DFT results

formula, method, minimum adsorbate–surface Al–Ni distance [Å], d_min(Al_ads-Al_surf) [Å], minimum adsorbate–surface N–Al distance [Å], d(Al–N) in the adsorbate [Å], d(C–N) in the adsorbate [Å], longest C–C bond in the adsorbed species [Å]
Al(N(CH3)2)2(C5H5) adsorbed on the mixed Al–Ni termination of NiAl(110), rev-vdW-DF2, 2.40, 2.83, 2.07, 1.99, 1.48, 1.47